First-principles data

Task: estimate the RPBE + defect scattering theory result for aluminum on the gold site (AlAu) in AlAu in P21/m (2e Au site with nearest neighbour Al at 2.61 Å (β = 92°)) (remark: not checked against measurements).
Answer: orientationally averaged specific residual resistivity (dilute limit) 6.71 μΩ cm per at.%

Q: What does DD-RSH-CAM give for a tin substitutional on tungsten (SnW) in O3W in P21/c?
A: The (2-/3-) defect level above the top of the valence band is 3.22 eV and the (2-/3-) defect level below the bottom of the conduction band is 0.67 eV.

Task: estimate the RPBE//rev-vdW-DF2 result for the Si-terminated hexagonal MoSi2(10-11) surface with a layer of adsorbed F atoms (surface cell area 1.07 nm²) (remark: not checked against measurements; the surface itself rearranges; at best metastable in rev-vdW-DF2; may be far too high, as forms that rebuild the surface were set aside).
Answer: average formation energy per adsorbate at a coverage of 15.0 nm⁻², relative to gas-phase F2 -3.60 eV, average formation energy per adsorbate at a coverage of 16.9 nm⁻², relative to gas-phase F2 -3.52 eV and average formation energy per adsorbate at a coverage of 19.7 nm⁻², relative to gas-phase F2 -3.41 eV

Task: estimate the scalar-relativistic r²SCAN result for a pair of neutral Si and P atoms in vacuum (lowest-lying state found, classical elastic scattering, repulsive part of the interaction, vs. relative kinetic energy) (remark: not checked against measurements).
Answer: momentum transfer cross-section σ_mt at a collision energy of 100 eV 2.88 Å², momentum transfer cross-section σ_mt at a collision energy of 300 eV 1.52 Å², momentum transfer cross-section σ_mt at a collision energy of 1000 eV 0.702 Å² and momentum transfer cross-section σ_mt at a collision energy of 3000 eV 0.282 Å²

Q: What does LAK on r²SCAN geometries give for an O atom (bonded to 2 Ga and 1 Zn; 2.99 Å from the defect) at an O vacancy (charge 0; the missing O was bonded to 1 In, 2 Ga and 1 Zn; nearest metals Ga at 1.6 Å, In at 2.1 Å, Ga at 2.2 Å, Zn at 2.5 Å and Ga at 2.9 Å) in low-density a-InGaZnO4 model with ρ = 4.75 g·cm⁻³ (remark: such values missed their lab check; a learned potential made the glass)?
A: The ¹⁷O quadrupole coupling C_Q (eQV_zz/h) is 4.66 MHz.

Task: estimate the r2SCAN meta-GGA result for an O atom (bonded to 1 Ga and 2 Zn; 3.72 Å from the defect) at interstitial H (charge -1; as a hydroxyl; nearest metals Ga at 2.4 Å, Zn at 2.4 Å, Zn at 2.7 Å, Zn at 3.1 Å and Zn at 3.2 Å) in gallium zinc oxide (amorphous, 1 Ga per 1 Zn) (remark: not checked against measurements; a learned potential made the glass; metals trap two of the electrons, and in HSE06 such forms are almost never as stable as charge +1; includes a lasting rearrangement of the glass; without the cell's charged background, about 0.2 eV higher per unit of positive charge; with the core hole its sign may differ).
Answer: O 1s binding energy shift without final-state effects, relative to the O average in the defect-free film -0.39 eV and initial-state oxygen 1s core-electron binding energy minus that of the same atom without the defect -0.11 eV

Task: estimate the rev-vdW-DF2 result for Si3H8* ⟶ SiH3SiHSiH3* + H* at the Ni-terminated (100) facet of δ-phase Ni2Si (lattice constants b < a < c) (remark: this method missed its lab check; the barrier may be too low, as DFT didn't follow the whole path; it probably has a faster way to split).
Answer: transition-state level on the energy profile, with the gas-phase reactant as zero -3.01 eV

Q: What does PBEsol + Boltzmann transport with a constant relaxation time give for BaPb3 in R-3m (r2SCAN structure) (remark: the same calculation in r2SCAN missed its lab check on Hall coefficients for a constant mean free path; so anisotropic that a polycrystal's value can lie far from the mean)?
A: The ordinary R_H (B ∥ a, B → 0, 295 K) is 4.27 ×10⁻¹⁰ m³/C, the low-field ordinary Hall coefficient R_H at 295 K for B ∥ c is 0.784 ×10⁻¹⁰ m³/C and the ordinary Hall coefficient R_0 in the weak-field limit at 295 K, averaged over directions (negative for electron-like carriers) is 3.11 ×10⁻¹⁰ m³/C.

Task: estimate the r²SCAN+rVV10 result for Ni_3 cluster supported on a WS2 monolayer (no chemical reaction with the support) (remark: this method missed its lab check).
Answer: energy of the heaped or upright form less the flat-lying form 0.88 eV

Task: estimate the HSE06 on r²SCAN geometries result for an O atom (bonded to 2 In and 2 Zn; 3.97 Å from the defect) at interstitial H (charge -1; as H on metal; nearest metals Zn at 1.7 Å, In at 2.0 Å, Ga at 2.5 Å, Zn at 3.0 Å and In at 3.1 Å) in a-InGaZnO (In:Ga:Zn = 4:2:3) (remark: such values missed their lab check; a learned potential made the glass; usually not the lowest form at this charge; includes a lasting rearrangement of the glass).
Answer: ¹⁷O quadrupole coupling C_Q (eQV_zz/h) 2.51 MHz

Task: estimate the HSE06-D3(BJ)//r²SCAN+rVV10 result for the reaction Sn* + 4 F* + 2 SiCl4(g) → Sn vacancy + SnF2Cl2(g) + 2 SiFCl3(g) at a top Sn atom (originally bonded to 6 F) on SnF4(001) (1.65 nm² surface cell) (remark: r2SCAN+rVV10 missed its lab check on which materials etch).
Answer: overall ΔE per removed atom 2.21 eV

Q: What does RPBE give for tetragonal Mo5Si3 in I4/mcm (remark: not checked against measurements)?
A: The total Fermi surface area, summed over both spins is 19.0 Å⁻², the mean Fermi velocity v_F is 3.46 ×10⁵ m/s and the DOS at E_F is 0.551 states/(eV atom).

Task: estimate the RPBE//r²SCAN+rVV10 result for the etch step (*O)2(*S)SiF + H(g) → (*O)(*S)SiF• + *OH (H• breaking the Si-O back bond, from the O side; S in place of one of the site's O neighbours) on α-cristobalite SiO2(101) with 4.9 single silanols per nm² (1.63 nm² cell) (remark: not checked against measurements).
Answer: adsorption energy before reaction (negative if bound) 0.08 eV, product energy with respect to the separated reactants 0.83 eV and reaction energy from the separated reactants to the product, at the best site found 0.44 eV

Q: What does r2SCAN meta-GGA give for an O atom (bonded to 2 In and 2 Zn at 2.01 to 2.14 Å) in amorphous In-Zn oxide (In:Zn = 1:3) (defect-free, quenched sample 2) (remark: such values missed their lab check; a learned potential made the glass)?
A: The ¹⁷O quadrupole coupling C_Q (eQV_zz/h) is -2.22 MHz and the asymmetry η_Q of the quadrupole coupling tensor is 0.85.

Q: What does r²SCAN+rVV10 give for single Cu atom on free-standing graphene with a six-atom vacancy (one ring removed) whose 6 edge atoms are each terminated by one H (at the transition state for crossing the sheet) (remark: the spin state depends on the k-mesh; the top is a crossing of two electronic states)?
A: The Hirshfeld magnetic moment of Cu is 0.15 μB and the total spin moment of the cell is 0 μB.

Q: What does HSE06 on r²SCAN+rVV10 geometries give for the polar Pca2₁ phase of Hf0.5Zr0.5O2 with 6.25 cat.% Sc and compensating vacancies on 1.56% of O sites (-3% biaxial strain relative to the polar phase's (001) plane, lowest-energy orientation for this phase, one Hf15Zr15Sc2O63 SQS cell) (remark: not checked against measurements)?
A: The HOMO energy relative to the polar Pca2_1 film, anion-aligned is -0.17 eV and the conduction band minimum relative to that of the polar Pca21 film (aligned at the anions) is -0.12 eV.

Task: estimate the scalar-relativistic Hartree-Fock result for a pair of neutral Mn and Zn atoms in vacuum (lowest state found, referenced to the free atoms) (remark: not checked against measurements).
Answer: interaction energy at a separation of 0.25 Å 8036.1 eV, interaction energy at a separation of 0.3 Å 5206.7 eV, interaction energy at a separation of 0.35 Å 3564.5 eV, interaction energy at a separation of 0.4 Å 2500.2 eV, interaction energy at a separation of 0.45 Å 1717.4 eV and interaction energy at a separation of 0.5 Å 1205.0 eV

Q: What does rev-vdW-DF2 give for W substituting for one Ru atom at a depth of 4.6 Å in Ru(10-10) (remark: this method missed its lab check on pure metals)?
A: The substitution energy of W for Ru relative to bulk W and bulk Ru is -0.26 eV.

Task: estimate the HSE06 hybrid DFT result for wurtzite Al0.75Sc0.25N alloyed with In at 16.7% of the cation sites (zero pressure, one Al28Sc12In8N48 SQS, single-domain state) (remark: not checked against measurements).
Answer: elastic modulus C11 302 GPa, elastic modulus C12 138 GPa, elastic modulus C13 123 GPa, elastic modulus C33 247 GPa and elastic modulus C44 91 GPa

Q: What does r²SCAN + Boltzmann transport with a constant mean free path give for CaIrSi3 in I4mm (r2SCAN structure) (remark: this method missed its lab check)?
A: The apparent carrier concentration from the magnitude of the mean Hall coefficient at 295 K is 3.05 ×10²² cm⁻³ and the μ_H/λ at 295 K (mean free path λ in nm) is 1.31 cm²/(V s).

Task: estimate the harmonic transition-state theory on optB88-vdW//rev-vdW-DF2 result for the reaction CH2CHC* → CHCHC* + H* on Al/Sc-terminated Al3Sc(111) (remark: the same calculation in rev-vdW-DF2 missed its lab check on barriers).
Answer: log10 of the forward rate constant in s⁻¹ at 200 °C 8.2, log10 of the forward rate constant in s⁻¹ at 300 °C 9.0, log10 of the forward rate constant in s⁻¹ at 400 °C 9.5 and 300 °C reverse rate constant per site at unit coverages, log10(k/s⁻¹) 6.3

Q: What does PBE0-D3(BJ)//ωB97X-D3(BJ) give for the gas-phase dissociative ionization e⁻ + SbHMe2 → SbHMe⁺ + CH3 + 2 e⁻ (remark: not checked against measurements)?
A: The E_th (thermochemical, 0 K) is 10.47 eV.

Q: What does DFT (PBEsol) give for a phosphorus substitutional on arsenic (PAs) in zinc-blende AsIn (neutral charge state) (remark: the host's gap nearly or wholly closes in this functional)?
A: The k_stretch(P–In) for the 4 nearest In atoms is 5.1 eV/Å².

Q: What does binary-encounter-Bethe (BEB) theory on Hartree-Fock orbitals with an ωB97M-V threshold give for gaseous MgH (name: magnesium monohydride) (remark: not checked against measurements)?
A: The electron-impact ionisation rate coefficient for Maxwellian electrons at kT = 2 eV is 1.2e-15 m³/s, the electron-impact ionisation rate coefficient for Maxwellian electrons at kT = 3 eV is 5.2e-15 m³/s, the electron-impact ionisation rate coefficient for Maxwellian electrons at kT = 5 eV is 1.9e-14 m³/s and the electron-impact ionisation rate coefficient for Maxwellian electrons at kT = 10 eV is 5.9e-14 m³/s.